cubic zinc telluride (No. 216), intrinsic SF on (111), under 3% compressive strain along the plane's normal, counting the work against that constant stress by HSE06 on r2SCAN geometries (remark: not checked against measurements) → planar fault energy 26.8 mJ/m²
cubic carborundum (No. 216), CTB on (111), a rotation twin, under 2% compressive biaxial strain in the plane by HSE06 on r2SCAN geometries (remark: not checked against measurements) → planar fault energy -16.8 mJ/m²
cubic elemental rhodium (No. 225), CTB on (111) by PBEsol on r2SCAN geometries (remark: not checked against measurements) → planar fault energy 107 mJ/m²
cubic zinc monosulfide (No. 216), intrinsic SF on (111), with 2×10²⁰ free electrons per cm³ by LDA on r2SCAN geometries (remark: not checked against measurements) → planar fault energy 18.2 mJ/m²